First-principles data

Formula	Symmetry	System	Method	Result
Fe4Pt4Ni	I4/mmm	at 4 GPa	GGA-PBEsol	net magnetic moment μ 1.46 μ_B/atom
C3H9ClGe	P21/m	pressure: 4 GPa	HSE06+D3	lattice parameter a 5.739 angstrom; cell length b 7.061 angstrom; lattice parameter c 6.166 angstrom; mass density 2.036 g/cm^3; average nearest-neighbor distance 1.224 angstrom; mean distance between the germanium site and the 3 closest atoms 1.914 angstrom